At the DFT (r2SCAN) level, fcc Pt (-2.4% [110] uniaxial strain, lateral dimensions fixed) shows an EPC constant λ of 0.632 and an electron mean free path (EMFP) at room temperature of 5.818 nm. In experiments on unstrained Pt (Fm-3m), the electron–phonon coupling constant is 0.6 (empirical, from tunnelling, Tc and specific heat).